DFT results

* LiCa2Si (lithium calcium silicide) (space group Fm-3m): r2SCAN net spin moment 0.00 μB/atom
* MgHfSe2 (magnesium hafnium selenide) (space group P63/mmc): r2SCAN+rVV10 net spin moment 0.00 μB/atom
* CoGa3 (space group P42/mnm): r2SCAN net spin moment 0.00 μB/atom
* ZnSi2As2Se2 (space group P-42m): r2SCAN+rVV10 net spin moment 0.00 μB/atom
* intermetallic TaVTc2 (space group Fm-3m): r2SCAN net spin moment 0.00 μB/atom
* TiV2 (space group P-3m1): r2SCAN+rVV10 net spin moment 0.00 μB/atom
* MoON (space group Pmmn): r2SCAN net spin moment 0.00 μB/atom
* Ag6Al2GeO6 (space group P-31m): r2SCAN net spin moment 0.00 μB/atom
* AgBa2LiB2S6 (space group P21/c): HSE06 net spin moment 0.00 μB/atom
* NiCo3Mn3Li2Ge3 (space group Imm2): r2SCAN net spin moment 1.06 μB/atom
* Te3Se (space group P3121): r2SCAN+rVV10 net spin moment 0.00 μB/atom
* Mn3GaO6 (manganese gallium oxide) (space group Ia-3): r2SCAN net spin moment 0.00 μB/atom
* Li5Ir4H (lithium iridium hydride) (space group P63/mmc): r2SCAN+rVV10 net spin moment 0.00 μB/atom
* Ti3O4 (space group C2/m): r2SCAN+U net spin moment 0.00 μB/atom
* Mg4WO5 (magnesium tungsten oxide) (space group R-3m): r2SCAN+U (remark: the magnetic order is undecided) net spin moment 0.00 μB/atom
* PrK2SbS4 (space group P21): r2SCAN+rVV10 (remark: 4f moments left out) net spin moment 0.00 μB/atom
* ZnFeO5P (space group Cc): r2SCAN+U net spin moment 0.00 μB/atom
* AcOF (space group F-43m): r2SCAN net spin moment 0.00 μB/atom
* ScAl3O6 (space group C2/m): r2SCAN net spin moment 0.00 μB/atom
* ScTi2Ru3 (space group Cmmm): r2SCAN net spin moment 0.00 μB/atom
* Ba2RuH6 (space group Fm-3m): r2SCAN net spin moment 0.00 μB/atom
* LiPd4O5 (space group P42/mmc): r2SCAN net spin moment 0.00 μB/atom
* ZnSnTe2 (zinc tin telluride) (space group R3m): HSE06 net spin moment 0.00 μB/atom
* Na4Pd2O (sodium palladium oxide) (space group I4/mmm): r2SCAN net spin moment 0.00 μB/atom
* MgSc4Te4Se (space group R3m): r2SCAN+rVV10 net spin moment 0.00 μB/atom
* PbCuOSe (space group I4/mmm): r2SCAN net spin moment 0.00 μB/atom
* Nb12SnGe3 (niobium tin germanide) (space group Fm-3): LDA net spin moment 0.00 μB/atom
* SnTe (space group Pnma): r2SCAN net spin moment 0.00 μB/atom
* MgWO4 (magnesium tungsten oxide) (space group C2/m): r2SCAN net spin moment 0.00 μB/atom
* Mg3B4 (magnesium boride) (space group R-3m): rev-vdW-DF2 net spin moment 0.00 μB/atom
* Li5Cu3Ti3GeO12 (space group P-1): r2SCANh net spin moment 0.00 μB/atom
* BaMgI4 (space group Pnma): r2SCAN+rVV10 net spin moment 0.00 μB/atom